Calculated properties

## Sn3SSeTe (space group I4mm)
DFT (PBEsol) results
ΔE_f: -0.4 eV per atom

## Ca2AlTaO6 (space group I4/m), uniaxial strain ε = -3% along [100]
HSE06@PBE results
calculated electronic band gap: 5.9 eV

## TiSiC2 (space group P6_3mc), lattice parameters set to HfSiC2 values
DFT (PBEsol) results
harmonic average of the effective mass of holes over crystal directions: 0.848 m₀

## WMo3STe7 (space group Pm)
MACE-MPA-0 (machine-learned potential) results
remark: doubtful: it includes the strain energy of another functional's geometry
ΔE_f: -0.3 eV per atom

## CaZn5 (space group P6/mmm)
DFT-LDA results
volume per atom: 16 Å³/atom

## CsCl-type nickel monosilicide
SCAN results
average DOS within approximately ±0.2 eV of the Fermi level: 0.238 states/eV per atom

## Zn3PSb (space group Pmm2), +1.2% biaxial strain in the (001) plane
DFT (PBEsol) results
remark: doubtful
E_strain: 1.636 meV atom⁻¹

## Ge2C (space group I4/mmm)
rev-vdW-DF2 results
volume per atom: 15 Å³/atom